When LaBiMgSiO6 (P21) is calculated with MPB, on r2SCAN with the gap of HSE06, the shortest wavelength with anomalous dispersion in a waveguide is 589 nm.
When lithium thioindate (LiInS₂) (P3m1) is calculated with MPB, on r2SCAN with the gap of HSE06, the shortest wavelength with anomalous dispersion in a waveguide is 700 nm.
When LiIn₄AlS₈ (F4̄3m) is calculated with MPB, on r2SCAN with the gap of HSE06, the shortest wavelength with anomalous dispersion in a waveguide is 739 nm.
We ran MPB, on r2SCAN with the gap of HSE06 on BiMgO(BO₃) (Pnma) and found that its shortest wavelength with anomalous dispersion in a waveguide is 679 nm.
When MgBe7Te8 (Cmc21) is calculated with MPB, on r2SCAN+rVV10 with the gap of HSE06, the shortest wavelength with anomalous dispersion in a waveguide is 637 nm.
When orthorhombic magnesium silicon nitride is calculated with MPB, on r2SCAN with the gap of HSE06, the shortest wavelength with anomalous dispersion in a waveguide is 555 nm.
We ran MPB, on r2SCAN+rVV10 with the gap of HSE06 on C (Fd-3m) and found that its shortest wavelength with anomalous dispersion in a waveguide is 375 nm.
When wurtzite beryllium telluride is calculated with MPB, on r2SCAN with the gap of HSE06, the shortest wavelength with anomalous dispersion in a waveguide is 603 nm.